Relaxed structures from a DFT study of interstitial C in InAl3As4 (P-43m)

They can include metastable forms and reference structures, such as a clean host or a free molecule. Learned potentials proposed many of the starting structures, and made any amorphous part.

A periodic cell (Al18As24CIn6, charge +1, atomic moments summing to 0.5 μB), relaxed in r2SCAN with forces of up to 0.19 eV/Å left:
49
Lattice="-5.7807 -5.7807 5.7807 -5.7807 5.7807 5.7807 -5.7807 0 -11.5614" pbc="T T T"
As -7.288 -1.512 -10.036
As -7.291 1.5 -7.223
Al -8.481 -2.571 -6.074
In -11.55 -0.011 -5.781
In -5.799 -0.007 -5.714
Al -8.66 2.913 -5.736
As -10.02 -4.272 -5.172
As -12.921 -1.615 -4.253
As -10.048 1.499 -4.284
As -7.328 -1.503 -4.218
C -10.14 -4.376 -3.372
Al -14.38 -0.056 -2.956
Al -2.944 0.012 -2.915
Al -11.521 2.885 -2.902
Al -8.7 0.033 -2.846
Al -11.411 -2.985 -2.706
As -4.284 -1.522 -1.515
As -13.032 1.479 -1.543
As -7.298 1.518 -1.484
As -7.305 -4.253 -1.445
As -10.046 -1.441 -1.406
As -10.11 4.204 -1.394
In -5.788 -0.024 -0.031
Al -8.664 -2.853 0.058
In -11.611 0.007 0.092
Al -8.675 2.854 0.059
As -4.271 1.523 1.403
As -10.102 -4.226 1.522
As -7.261 -1.488 1.534
As -7.303 4.28 1.525
As -13.197 -1.411 1.599
As -10.064 1.49 1.551
Al -5.73 -2.902 2.838
Al -2.859 0.128 2.803
Al -5.787 2.824 2.821
Al -11.615 -2.838 2.918
Al -8.663 0.003 2.918
Al -11.58 2.859 2.908
Al -14.632 0.053 3.101
As -4.273 -1.365 4.118
As -4.199 4.152 4.145
As -7.29 -4.252 4.215
As -10.04 -1.498 4.282
As -7.272 1.504 4.288
In -5.956 5.465 5.467
Al -8.63 -2.867 5.771
In -11.57 -0.028 5.784
Al -8.68 2.879 5.774
As -10.02 1.458 7.269

A periodic cell (Al18As24CIn6, charge +1, atomic moments summing to 0.5 μB), relaxed in r2SCAN with forces of up to 0.37 eV/Å left:
49
Lattice="-5.7807 -5.7807 5.7807 -5.7807 5.7807 5.7807 -5.7807 0 -11.5614" pbc="T T T"
As -7.232 -1.42 -10.08
As -7.225 1.549 -7.396
Al -8.987 -2.759 -5.776
In -5.84 0.038 -5.793
Al -8.673 2.846 -5.83
In -11.455 -5.514 -5.641
C -10.349 -3.772 -4.52
As -7.374 -1.477 -4.314
As -10.084 1.501 -4.294
Al -11.513 -2.864 -3.152
Al -5.824 -2.861 -2.944
Al -8.698 0.019 -2.879
Al -2.858 -0.033 -2.857
Al -5.685 2.737 -2.861
Al -11.635 2.852 -2.916
As -7.384 -4.291 -1.559
As -10.117 -1.522 -1.577
As -4.319 -1.493 -1.511
As -7.3 1.492 -1.472
As -13.2 1.573 -1.463
As -15.854 -1.408 -1.406
As -10.168 4.105 -1.366
In -11.631 0 -0.068
Al -8.768 -2.874 -0.019
In -5.784 0.015 0.038
Al -8.687 2.795 0.098
As -10.001 -4.367 1.495
As -12.896 -1.75 1.457
As -7.346 -1.502 1.462
As -10.133 1.445 1.527
As -4.289 1.552 1.53
As -7.284 4.265 1.515
As -14.561 1.168 1.796
Al -5.857 -2.862 2.858
Al -8.701 -0.007 2.891
Al -2.875 0.037 2.861
Al -5.77 2.943 2.949
Al -14.126 -0.7 3.258
As -4.383 -1.395 4.174
As -7.333 1.549 4.245
As -7.292 -4.249 4.302
As -10.072 -1.523 4.262
Al -8.693 -2.862 5.791
In -11.521 -0.035 5.816
In -5.859 0.055 5.756
Al -8.665 2.953 5.759
As -7.359 -1.432 7.265
As -10.077 1.573 7.275
Al -8.72 0.037 8.689

A periodic cell (Al18As24CIn6), relaxed in r2SCAN:
49
Lattice="-5.7807 -5.7807 5.7807 -5.7807 5.7807 5.7807 -5.7807 0 -11.5614" pbc="T T T"
As -7.303 -1.508 -9.98
As -10.092 -1.617 -7.192
As -10.077 4.306 -7.203
As -7.527 1.302 -7.1
Al -8.577 -2.921 -5.719
In -5.699 -0.003 -5.735
Al -8.744 2.903 -5.657
In -11.5 -0.044 -5.641
As -10.059 -4.229 -4.182
As -7.223 -1.475 -4.211
As -9.996 1.456 -4.102
Al -12.287 -3.194 -3.023
As -10.41 -1.837 -2.864
Al -2.918 0.057 -2.935
Al -14.483 0.031 -2.835
Al -11.55 2.87 -2.834
Al -8.539 -0.049 -2.587
As -7.286 -4.201 -1.484
As -4.247 -1.487 -1.517
As -7.158 1.613 -1.459
As -10.01 4.286 -1.505
As -12.954 1.398 -1.435
C -9.513 -1.243 -1.271
Al -8.668 -2.607 -0.114
In -11.201 -0.185 -0.14
In -5.753 -0.001 0.024
In -0.087 0.023 0.041
Al -8.614 2.927 0.023
As -9.997 -4.137 1.41
As -12.992 -1.442 1.406
As -9.98 1.496 1.486
As -7.268 4.32 1.536
As -7.247 -1.48 1.554
As -4.301 1.51 1.562
Al -11.546 -2.831 2.816
Al -5.809 -2.91 2.926
Al -3.028 -0.107 2.944
Al -14.381 0.017 2.912
Al -8.603 0.047 2.918
Al -11.51 2.865 2.876
Al -5.8 2.916 2.949
As -10.111 -1.423 4.199
As -7.35 -4.259 4.291
As -7.228 1.495 4.365
Al -8.856 -2.894 5.686
In -11.57 0.05 5.79
Al -8.653 2.91 5.796
As -7.559 -1.492 7.156
As -10.059 1.538 7.313

A periodic cell (Al18As24CIn6, charge +2), relaxed in HSE06 with forces of up to 0.14 eV/Å left:
49
Lattice="-5.7807 -5.7807 5.7807 -5.7807 5.7807 5.7807 -5.7807 0 -11.5614" pbc="T T T"
As -7.322 -1.481 -10.006
As -7.57 1.349 -7.108
In -5.664 0.057 -5.853
Al -8.505 -2.802 -5.83
Al -8.842 2.922 -5.701
In -11.632 -5.628 -5.61
As -7.136 -1.473 -4.325
As -10.129 1.465 -4.207
As -9.858 -4.148 -4.124
Al -8.499 0.064 -3.013
Al -12.465 -2.887 -2.882
C -10.557 -2.901 -2.884
Al -2.88 -0.013 -2.882
Al -11.598 2.905 -2.866
As -9.803 -1.663 -1.662
As -10.021 4.284 -1.565
As -4.265 -1.515 -1.522
As -13.054 1.45 -1.508
As -7.247 1.513 -1.516
In -11.513 -0.151 -0.161
In -5.763 -0.012 -0.02
Al -8.663 2.885 -0.027
Al -8.477 -2.996 0.057
As -13.046 -1.534 1.417
As -10.054 1.414 1.375
As -10.015 -4.255 1.493
As -7.267 -1.464 1.514
As -4.348 1.517 1.544
As -7.302 4.268 1.499
Al -11.559 -2.887 2.841
Al -11.465 2.85 2.827
Al -5.851 -2.902 2.92
Al -3.054 -0.081 2.901
Al -8.681 0.017 2.871
Al -5.839 2.922 2.949
Al -14.254 -0.059 2.958
As -10.106 -1.484 4.209
As -7.337 -4.263 4.323
As -4.348 -1.587 4.348
As -12.927 1.488 4.27
As -7.311 1.492 4.307
As -4.396 4.377 4.395
Al -8.83 -2.909 5.724
In -11.516 -0.049 5.825
In -5.8 -0.009 5.795
Al -8.677 2.908 5.79
As -7.597 -1.334 7.158
As -10.124 1.572 7.285
Al -8.844 0.091 8.729

A periodic cell (Al18As24CIn6, charge +1, net moment 1 μB), relaxed in HSE06:
49
Lattice="-5.7807 -5.7807 5.7807 -5.7807 5.7807 5.7807 -5.7807 0 -11.5614" pbc="T T T"
As -7.317 -1.47 -10.01
As -7.573 1.356 -7.138
In -5.682 0.055 -5.859
Al -8.536 -2.845 -5.815
In -11.588 -0.025 -5.744
Al -8.831 2.911 -5.713
In -11.595 -5.609 -5.586
As -7.159 -1.461 -4.34
As -10.125 1.475 -4.216
As -9.803 -4.161 -4.142
Al -8.528 0.059 -2.98
Al -12.394 -2.889 -2.887
C -10.512 -2.891 -2.882
Al -2.888 -0.016 -2.88
Al -11.596 2.901 -2.868
As -9.751 -1.633 -1.646
As -10.017 4.28 -1.559
As -4.28 -1.521 -1.523
As -13.041 1.45 -1.513
As -7.24 1.531 -1.519
In -11.488 -0.166 -0.18
Al -8.516 -2.957 0.042
In -5.781 -0.014 -0.02
Al -8.666 2.886 -0.022
As -13.031 -1.546 1.406
As -10.066 1.419 1.383
As -10.011 -4.265 1.487
As -7.27 -1.47 1.53
As -4.356 1.514 1.541
As -7.296 4.272 1.503
Al -11.552 -2.89 2.831
Al -11.505 2.852 2.823
Al -5.857 -2.898 2.932
Al -14.288 -0.061 2.913
Al -3.063 -0.083 2.904
Al -8.683 0.024 2.875
Al -5.839 2.923 2.956
As -10.104 -1.485 4.211
As -7.334 -4.276 4.333
As -4.351 -1.588 4.348
As -12.957 1.478 4.27
As -7.311 1.493 4.32
As -4.396 4.38 4.396
Al -8.832 -2.91 5.726
In -11.526 -0.032 5.81
Al -8.682 2.914 5.797
As -7.61 -1.352 7.174
As -10.13 1.572 7.294
Al -8.838 0.093 8.731

A periodic cell (Al18As24CIn6), relaxed in HSE06 with forces of up to 0.15 eV/Å left:
49
Lattice="-5.7807 -5.7807 5.7807 -5.7807 5.7807 5.7807 -5.7807 0 -11.5614" pbc="T T T"
As -7.201 -1.399 -10.104
As -7.207 1.56 -7.41
In -5.855 0.047 -5.788
Al -8.659 2.85 -5.841
Al -9.003 -2.765 -5.736
In -11.404 -5.441 -5.584
C -10.287 -3.754 -4.523
As -7.38 -1.462 -4.313
As -10.089 1.51 -4.301
Al -11.454 -2.891 -3.177
Al -5.854 -2.863 -2.94
Al -8.708 0.022 -2.874
Al -5.667 2.729 -2.865
Al -11.666 2.83 -2.91
Al -2.84 -0.035 -2.849
As -7.408 -4.274 -1.581
As -10.143 -1.498 -1.56
As -4.325 -1.486 -1.516
As -7.298 1.498 -1.472
As -13.235 1.578 -1.463
As -15.869 -1.383 -1.381
As -10.227 4.024 -1.286
Al -8.772 -2.865 -0.036
In -11.682 0.021 -0.049
In -5.781 0.02 0.034
Al -8.683 2.768 0.131
As -9.985 -4.379 1.485
As -12.887 -1.77 1.469
As -7.343 -1.501 1.456
As -10.149 1.424 1.546
As -4.282 1.561 1.516
As -7.269 4.268 1.51
As -14.463 1.133 1.835
Al -2.861 0.044 2.844
Al -5.843 -2.855 2.854
Al -8.695 -0.012 2.898
Al -5.755 2.953 2.956
Al -14.304 -0.759 3.179
As -4.355 -1.388 4.156
As -7.265 -4.257 4.307
As -10.069 -1.521 4.269
As -7.326 1.552 4.253
In -11.576 -0.015 5.749
In -5.841 0.039 5.745
Al -8.672 -2.854 5.786
Al -8.662 2.97 5.763
As -10.097 1.556 7.24
As -7.334 -1.436 7.275
Al -8.73 0.036 8.678

A periodic cell (Al18As24CIn6, charge -1, net moment 1 μB), relaxed in HSE06:
49
Lattice="-5.7807 -5.7807 5.7807 -5.7807 5.7807 5.7807 -5.7807 0 -11.5614" pbc="T T T"
As -7.293 -1.371 -9.962
As -7.313 1.51 -7.237
Al -8.66 -2.9 -5.788
In -5.79 -0.019 -5.796
Al -8.706 2.946 -5.812
In -11.551 -0.15 -5.75
As -10.066 -4.264 -4.286
As -7.295 -1.496 -4.288
As -10.125 1.529 -4.339
As -13.102 -1.567 -4.222
Al -11.593 -2.928 -2.871
Al -5.768 -2.873 -2.903
Al -8.734 0.01 -2.942
Al -2.906 0.02 -2.933
Al -5.851 2.83 -2.917
Al -11.567 2.95 -2.904
As -7.254 -4.297 -1.564
As -10.081 -1.511 -1.535
As -15.753 -1.358 -1.536
As -4.31 -1.439 -1.532
As -13.019 1.537 -1.515
As -7.35 1.473 -1.524
As -10.039 4.293 -1.52
Al -8.679 -2.946 -0.092
In -11.548 0.011 -0.015
In -5.809 0.023 0.004
Al -8.655 2.917 -0.007
As -7.274 -1.618 1.393
As -7.269 4.379 1.413
As -10.082 -4.269 1.457
As -13.072 -1.498 1.477
As -10.035 1.502 1.496
As -4.42 1.552 1.6
Al -8.753 -0.237 2.734
Al -5.797 -2.94 2.886
Al -14.447 0.009 2.855
Al -2.957 0.07 2.938
Al -5.854 3.11 2.995
As -10.148 -1.615 4.249
As -7.332 -4.277 4.302
As -4.267 -1.553 4.26
C -7.104 2.665 4.365
As -7.779 0.867 4.589
In -11.458 0.073 5.742
Al -8.48 3.097 5.668
In -5.787 -5.778 5.772
Al -8.749 -2.924 5.825
As -9.991 1.643 7.213
Al -8.639 0.112 8.604

A periodic cell (Al18As24CIn6, charge -2), relaxed in HSE06:
49
Lattice="-5.7807 -5.7807 5.7807 -5.7807 5.7807 5.7807 -5.7807 0 -11.5614" pbc="T T T"
Al -8.469 -0.034 -8.619
As -9.968 -1.542 -7.343
As -10.061 4.225 -7.196
As -7.117 1.47 -7.139
Al -8.624 -2.866 -5.758
In -5.378 -0.096 -5.746
Al -8.598 2.877 -5.73
In -11.45 5.733 -5.569
As -10.013 1.359 -4.351
As -7.16 -1.457 -4.344
As -9.902 -4.258 -4.169
As -13.028 -1.531 -4.246
Al -11.808 2.526 -3.144
Al -8.593 -0.03 -2.888
Al -11.498 -2.919 -2.847
Al -14.482 -0.095 -2.85
Al -2.777 0.059 -2.844
As -10.936 4.533 -2.447
As -4.291 -1.436 -1.576
As -7.189 -4.204 -1.485
As -9.997 -1.504 -1.457
As -7.306 1.551 -1.459
As -13.131 1.361 -1.449
C -9.485 4.66 -1.022
Al -8.699 3.178 -0.082
Al -8.579 -2.868 0.041
In -5.742 0.06 0.015
In -11.551 -0.05 0.078
As -10.001 1.572 1.422
As -7.212 -1.466 1.535
As -9.956 -4.177 1.615
As -13.094 -1.487 1.633
As -4.178 1.477 1.558
As -7.219 4.256 1.592
Al -11.518 2.912 2.841
Al -5.735 -2.925 2.901
Al -8.667 0.032 2.858
Al -5.726 2.848 2.934
Al -11.544 -2.871 2.951
Al -14.468 -0.12 3.257
As -10.027 -1.469 4.312
As -7.262 1.458 4.283
As -7.158 -4.302 4.386
In -5.741 -0.12 5.724
Al -8.783 2.847 5.654
Al -8.624 -2.897 5.795
In -11.58 -0.003 5.815
As -7.435 4.161 7.13
As -10.029 1.459 7.292

A periodic cell (Al18As24CIn6, charge +4), relaxed in HSE06:
49
Lattice="-5.7807 -5.7807 5.7807 -5.7807 5.7807 5.7807 -5.7807 0 -11.5614" pbc="T T T"
As -7.295 -1.487 -10.002
As -7.395 1.469 -7.27
Al -8.669 -2.888 -5.956
In -5.583 0.208 -5.989
Al -8.726 2.885 -5.785
As -10.095 1.522 -4.313
As -4.304 1.471 -4.18
As -9.841 -4.07 -4.057
As -7.496 -1.73 -4.053
Al -11.76 -2.89 -2.9
C -8.673 -2.896 -2.889
Al -8.675 0.173 -2.889
Al -11.555 2.884 -2.932
Al -2.872 0.002 -2.842
Al -5.795 2.885 -2.849
As -7.507 -4.071 -1.72
As -9.854 -1.73 -1.722
As -13.047 1.474 -1.599
As -15.805 -1.493 -1.532
As -4.218 -1.489 -1.458
As -7.252 1.523 -1.466
As -10.081 4.178 -1.47
In -5.777 -0.022 0.001
Al -8.621 2.885 0.007
Al -8.679 -2.888 0.18
In -11.754 0.206 0.199
As -13.044 -1.599 1.466
As -7.259 -1.484 1.539
As -9.953 1.472 1.494
As -4.31 1.512 1.487
As -7.319 4.296 1.524
Al -5.785 -2.876 2.889
Al -14.453 -0.182 2.889
Al -8.605 0.005 2.925
Al -2.96 0.006 2.855
Al -11.37 2.891 2.902
Al -5.785 2.879 2.887
As -10.045 -1.496 4.221
As -4.303 -1.489 4.237
As -7.296 -4.212 4.278
As -7.257 1.514 4.293
In -5.992 5.589 5.574
Al -8.718 -2.893 5.788
In -5.783 -0.021 5.771
Al -8.624 2.89 5.778
In -11.348 -0.188 5.976
As -7.342 -1.484 7.235
As -10.05 1.569 7.285
Al -8.692 0.002 8.622

A periodic cell (Al18As24CIn6, charge +3, net moment 1 μB), relaxed in HSE06 with forces of up to 0.29 eV/Å left:
49
Lattice="-5.7807 -5.7807 5.7807 -5.7807 5.7807 5.7807 -5.7807 0 -11.5614" pbc="T T T"
As -7.324 -1.477 -9.995
As -7.561 1.37 -7.126
Al -8.512 -2.772 -5.861
In -5.678 0.069 -5.852
In -11.65 -5.672 -5.656
Al -8.84 2.917 -5.706
As -7.153 -1.476 -4.322
As -10.139 1.472 -4.216
As -9.829 -4.15 -4.098
Al -8.503 0.083 -3.031
Al -12.428 -2.873 -2.895
C -10.501 -2.903 -2.878
Al -2.885 -0.019 -2.876
Al -11.599 2.901 -2.862
As -9.782 -1.679 -1.649
As -4.264 -1.521 -1.521
As -13.069 1.448 -1.512
As -7.247 1.506 -1.507
As -10.043 4.274 -1.542
In -11.521 -0.117 -0.131
In -5.752 -0.016 -0.026
Al -8.66 2.885 -0.028
Al -8.467 -3.019 0.102
As -13.041 -1.546 1.411
As -10.036 1.424 1.384
As -10.026 -4.267 1.507
As -7.262 -1.453 1.513
As -4.35 1.522 1.542
As -7.315 4.27 1.502
Al -11.563 -2.894 2.846
Al -11.463 2.854 2.815
Al -5.853 -2.896 2.919
Al -3.054 -0.071 2.898
Al -8.677 0.018 2.877
Al -5.844 2.923 2.943
Al -14.247 -0.122 2.988
As -10.116 -1.473 4.204
As -7.34 -4.253 4.322
As -4.357 -1.571 4.337
As -12.953 1.498 4.251
As -7.313 1.5 4.304
As -4.383 4.364 4.379
Al -8.84 -2.906 5.727
In -11.516 -0.062 5.844
In -5.809 -0.001 5.789
Al -8.67 2.906 5.79
As -7.593 -1.334 7.152
As -10.134 1.58 7.279
Al -8.849 0.079 8.716

A periodic cell (Al18As24CIn6, charge +2), relaxed in DD-RSH-CAM with forces of up to 0.13 eV/Å left:
49
Lattice="-5.7807 -5.7807 5.7807 -5.7807 5.7807 5.7807 -5.7807 0 -11.5614" pbc="T T T"
As -7.325 -1.484 -10.004
As -7.574 1.349 -7.107
In -5.66 0.056 -5.853
Al -8.506 -2.805 -5.827
Al -8.844 2.923 -5.7
In -11.632 -5.624 -5.606
As -7.137 -1.475 -4.323
As -10.126 1.468 -4.203
As -9.855 -4.146 -4.121
Al -8.499 0.062 -3.011
Al -12.467 -2.887 -2.882
C -10.561 -2.901 -2.884
Al -2.881 -0.014 -2.882
Al -11.599 2.905 -2.866
As -9.799 -1.665 -1.665
As -10.016 4.28 -1.57
As -4.263 -1.519 -1.526
As -13.056 1.452 -1.51
As -7.25 1.517 -1.518
In -11.512 -0.155 -0.165
In -5.762 -0.011 -0.02
Al -8.664 2.885 -0.027
Al -8.479 -2.993 0.056
As -13.049 -1.536 1.419
As -10.052 1.414 1.375
As -10.01 -4.251 1.497
As -7.27 -1.465 1.517
As -4.344 1.521 1.548
As -7.306 4.265 1.503
Al -11.559 -2.887 2.84
Al -11.465 2.848 2.825
Al -5.851 -2.902 2.92
Al -3.055 -0.082 2.9
Al -8.682 0.018 2.871
Al -14.255 -0.058 2.955
Al -5.839 2.924 2.951
As -10.103 -1.487 4.205
As -7.34 -4.262 4.32
As -4.343 -1.593 4.345
As -12.93 1.491 4.267
As -7.314 1.495 4.305
As -4.394 4.376 4.394
Al -8.83 -2.91 5.724
In -11.516 -0.049 5.825
In -5.796 -0.009 5.795
Al -8.676 2.909 5.79
As -7.6 -1.334 7.158
As -10.121 1.576 7.288
Al -8.844 0.092 8.73

A periodic cell (Al18As24CIn6, charge +1, net moment 1 μB), relaxed in DD-RSH-CAM:
49
Lattice="-5.7807 -5.7807 5.7807 -5.7807 5.7807 5.7807 -5.7807 0 -11.5614" pbc="T T T"
As -7.32 -1.473 -10.008
As -7.577 1.356 -7.139
In -5.679 0.055 -5.86
Al -8.535 -2.848 -5.814
In -11.585 -0.026 -5.744
Al -8.833 2.912 -5.713
In -11.595 -5.605 -5.581
As -7.161 -1.463 -4.338
As -10.122 1.478 -4.212
As -9.8 -4.157 -4.138
Al -8.528 0.059 -2.978
Al -12.396 -2.889 -2.887
C -10.516 -2.891 -2.882
Al -2.888 -0.017 -2.879
Al -11.596 2.901 -2.868
As -9.747 -1.636 -1.65
As -10.013 4.276 -1.564
As -4.278 -1.526 -1.527
As -13.043 1.452 -1.515
As -7.242 1.536 -1.521
In -11.488 -0.17 -0.184
Al -8.516 -2.955 0.042
In -5.78 -0.013 -0.02
Al -8.667 2.886 -0.022
As -13.033 -1.549 1.407
As -10.065 1.419 1.383
As -10.006 -4.261 1.491
As -7.273 -1.471 1.534
As -4.353 1.518 1.545
As -7.3 4.269 1.506
Al -11.551 -2.89 2.83
Al -11.506 2.85 2.821
Al -5.858 -2.898 2.933
Al -14.288 -0.061 2.91
Al -3.064 -0.084 2.903
Al -8.683 0.025 2.875
Al -5.839 2.925 2.957
As -10.1 -1.487 4.207
As -7.337 -4.275 4.331
As -4.347 -1.593 4.346
As -12.962 1.482 4.267
As -7.312 1.495 4.318
As -4.394 4.38 4.395
Al -8.832 -2.911 5.725
In -11.526 -0.032 5.81
Al -8.681 2.914 5.797
As -7.614 -1.352 7.175
As -10.127 1.576 7.296
Al -8.838 0.094 8.732

A periodic cell (Al18As24CIn6), relaxed in DD-RSH-CAM with forces of up to 0.16 eV/Å left:
49
Lattice="-5.7807 -5.7807 5.7807 -5.7807 5.7807 5.7807 -5.7807 0 -11.5614" pbc="T T T"
As -7.202 -1.401 -10.104
As -7.209 1.565 -7.416
In -5.855 0.048 -5.789
Al -8.658 2.85 -5.842
Al -9.002 -2.763 -5.737
In -11.399 -5.44 -5.58
C -10.285 -3.749 -4.522
As -7.383 -1.465 -4.309
As -10.085 1.513 -4.298
Al -11.451 -2.891 -3.176
Al -5.855 -2.865 -2.94
Al -8.707 0.023 -2.873
Al -5.664 2.727 -2.865
Al -11.667 2.829 -2.911
Al -2.837 -0.036 -2.847
As -7.414 -4.272 -1.586
As -10.142 -1.499 -1.561
As -4.323 -1.49 -1.52
As -7.301 1.502 -1.475
As -13.241 1.583 -1.466
As -15.867 -1.385 -1.382
As -10.228 4.018 -1.286
Al -8.773 -2.865 -0.037
In -11.687 0.024 -0.048
In -5.781 0.02 0.035
Al -8.683 2.767 0.132
As -9.979 -4.38 1.488
As -12.888 -1.774 1.471
As -7.347 -1.505 1.458
As -4.279 1.565 1.52
As -7.27 4.265 1.512
As -10.147 1.425 1.55
As -14.465 1.134 1.835
Al -2.86 0.044 2.843
Al -5.843 -2.856 2.853
Al -8.694 -0.013 2.899
Al -5.755 2.954 2.957
Al -14.306 -0.76 3.18
As -4.352 -1.39 4.152
As -7.33 1.555 4.249
As -7.266 -4.257 4.307
As -10.066 -1.525 4.266
In -11.578 -0.012 5.747
In -5.841 0.04 5.745
Al -8.672 -2.855 5.786
Al -8.662 2.971 5.763
As -10.093 1.559 7.242
As -7.336 -1.44 7.279
Al -8.73 0.036 8.678

A periodic cell (Al18As24CIn6, charge -1, net moment 1 μB), relaxed in DD-RSH-CAM:
49
Lattice="-5.7807 -5.7807 5.7807 -5.7807 5.7807 5.7807 -5.7807 0 -11.5614" pbc="T T T"
As -7.296 -1.374 -9.958
As -7.316 1.512 -7.239
Al -8.659 -2.901 -5.788
In -11.55 -0.149 -5.751
In -5.79 -0.02 -5.795
Al -8.705 2.946 -5.812
As -10.064 -4.261 -4.283
As -7.298 -1.5 -4.283
As -10.122 1.534 -4.337
As -13.104 -1.569 -4.219
Al -11.593 -2.929 -2.87
Al -5.769 -2.874 -2.903
Al -8.736 0.01 -2.943
Al -2.906 0.021 -2.933
Al -5.852 2.828 -2.917
Al -11.567 2.95 -2.903
As -7.256 -4.297 -1.567
As -10.079 -1.514 -1.538
As -15.75 -1.361 -1.541
As -4.307 -1.442 -1.535
As -13.022 1.539 -1.519
As -7.354 1.474 -1.527
As -10.034 4.289 -1.523
Al -8.679 -2.947 -0.093
In -11.547 0.011 -0.015
In -5.809 0.023 0.005
In -0.007 0.002 -0.009
Al -8.655 2.916 -0.007
As -7.277 -1.623 1.396
As -7.271 4.376 1.416
As -10.079 -4.266 1.46
As -13.075 -1.502 1.48
As -10.031 1.506 1.5
As -4.419 1.556 1.606
Al -8.754 -0.237 2.733
Al -5.797 -2.942 2.887
Al -14.447 0.008 2.854
Al -2.959 0.07 2.938
Al -5.856 3.109 2.997
As -10.144 -1.619 4.245
As -7.337 -4.273 4.3
As -4.263 -1.557 4.257
C -7.105 2.672 4.367
As -7.782 0.872 4.584
In -11.454 0.074 5.742
Al -8.481 3.099 5.669
Al -8.751 -2.924 5.826
As -9.986 1.649 7.215
Al -8.638 0.112 8.602

A periodic cell (Al18As24CIn6, charge -2), relaxed in DD-RSH-CAM:
49
Lattice="-5.7807 -5.7807 5.7807 -5.7807 5.7807 5.7807 -5.7807 0 -11.5614" pbc="T T T"
Al -8.467 -0.035 -8.618
As -9.965 -1.545 -7.348
As -10.06 4.222 -7.199
As -7.118 1.471 -7.14
Al -8.626 -2.865 -5.757
In -5.378 -0.094 -5.747
Al -8.598 2.878 -5.731
In -11.448 5.731 -5.565
As -7.163 -1.458 -4.343
As -10.007 1.363 -4.348
As -9.897 -4.256 -4.164
As -13.031 -1.534 -4.242
Al -11.809 2.522 -3.144
Al -8.592 -0.03 -2.888
Al -11.498 -2.919 -2.847
Al -14.483 -0.095 -2.849
Al -2.776 0.059 -2.844
As -10.933 4.529 -2.447
As -4.29 -1.438 -1.581
As -7.191 -4.2 -1.487
As -9.995 -1.506 -1.46
As -7.311 1.554 -1.461
As -13.136 1.363 -1.449
C -9.482 4.663 -1.026
Al -8.701 3.178 -0.086
Al -8.579 -2.867 0.041
In -5.742 0.061 0.016
In -11.551 -0.051 0.079
As -9.998 1.577 1.422
As -7.215 -1.469 1.539
As -9.954 -4.174 1.618
As -13.1 -1.49 1.637
As -4.172 1.479 1.562
As -7.226 4.25 1.594
Al -11.519 2.912 2.839
Al -5.735 -2.926 2.901
Al -8.668 0.034 2.857
Al -5.727 2.847 2.933
Al -11.546 -2.871 2.951
Al -14.466 -0.117 3.256
As -10.023 -1.472 4.308
As -7.265 1.461 4.281
As -7.158 -4.301 4.386
In -5.741 -0.12 5.725
Al -8.786 2.847 5.653
Al -8.624 -2.897 5.794
In -11.58 -0.005 5.815
As -7.437 4.156 7.135
As -10.025 1.461 7.295

A periodic cell (Al18As24CIn6, charge +4), relaxed in DD-RSH-CAM:
49
Lattice="-5.7807 -5.7807 5.7807 -5.7807 5.7807 5.7807 -5.7807 0 -11.5614" pbc="T T T"
As -7.293 -1.482 -9.998
As -7.399 1.464 -7.265
Al -8.664 -2.893 -5.96
In -5.603 0.184 -5.966
Al -8.727 2.886 -5.787
As -10.095 1.526 -4.313
As -4.306 1.465 -4.173
As -9.838 -4.068 -4.053
As -7.498 -1.733 -4.05
Al -11.765 -2.894 -2.897
C -8.673 -2.897 -2.889
Al -8.675 0.178 -2.889
Al -11.556 2.885 -2.931
Al -2.867 0.003 -2.837
Al -5.794 2.886 -2.85
As -7.51 -4.07 -1.724
As -9.852 -1.733 -1.725
As -13.045 1.468 -1.606
As -15.804 -1.488 -1.531
As -4.212 -1.492 -1.459
As -7.252 1.527 -1.467
As -10.081 4.172 -1.468
In -5.778 -0.026 0
Al -8.621 2.886 0.009
Al -8.684 -2.893 0.184
In -11.733 0.182 0.176
As -13.043 -1.604 1.464
As -7.263 -1.487 1.541
As -9.949 1.467 1.489
As -4.312 1.516 1.49
As -7.32 4.302 1.522
Al -5.785 -2.876 2.889
Al -14.453 -0.188 2.889
Al -8.604 0.007 2.926
Al -2.961 0.008 2.855
Al -11.364 2.887 2.9
Al -5.785 2.888 2.887
As -10.046 -1.492 4.217
As -4.299 -1.493 4.234
As -7.295 -4.206 4.282
As -7.256 1.518 4.29
In -5.97 5.614 5.597
Al -8.724 -2.89 5.787
In -5.782 -0.024 5.771
Al -8.618 2.893 5.78
In -11.369 -0.164 5.952
As -7.347 -1.487 7.237
As -10.05 1.575 7.281
Al -8.697 0.003 8.617

A periodic cell (Al18As24CIn6, charge +3, net moment 1 μB), relaxed in DD-RSH-CAM with forces of up to 0.23 eV/Å left:
49
Lattice="-5.7807 -5.7807 5.7807 -5.7807 5.7807 5.7807 -5.7807 0 -11.5614" pbc="T T T"
As -7.326 -1.48 -9.992
As -7.565 1.37 -7.126
Al -8.513 -2.776 -5.858
In -5.676 0.069 -5.852
Al -8.842 2.918 -5.706
In -11.646 -5.665 -5.649
As -7.155 -1.478 -4.32
As -10.135 1.475 -4.211
As -9.825 -4.148 -4.095
Al -8.504 0.081 -3.029
Al -12.43 -2.874 -2.895
C -10.505 -2.904 -2.878
Al -2.885 -0.02 -2.876
Al -11.599 2.902 -2.861
As -9.777 -1.682 -1.652
As -4.26 -1.526 -1.525
As -13.071 1.45 -1.515
As -7.251 1.51 -1.509
As -10.039 4.271 -1.546
In -11.518 -0.124 -0.138
In -5.752 -0.016 -0.027
Al -8.662 2.885 -0.028
Al -8.468 -3.016 0.101
As -13.043 -1.549 1.411
As -10.035 1.423 1.384
As -10.022 -4.263 1.511
As -7.264 -1.454 1.517
As -4.346 1.527 1.547
As -7.319 4.266 1.505
Al -11.564 -2.894 2.845
Al -11.463 2.853 2.813
Al -5.854 -2.896 2.92
Al -3.055 -0.073 2.898
Al -8.677 0.02 2.877
Al -5.843 2.926 2.945
Al -14.248 -0.121 2.985
As -10.114 -1.476 4.2
As -12.956 1.502 4.247
As -7.342 -4.252 4.319
As -4.353 -1.577 4.335
As -7.315 1.502 4.301
As -4.382 4.364 4.38
Al -8.84 -2.907 5.725
In -11.517 -0.061 5.843
In -5.806 -0.001 5.789
Al -8.669 2.907 5.79
As -7.598 -1.334 7.152
As -10.131 1.585 7.281
Al -8.85 0.08 8.718
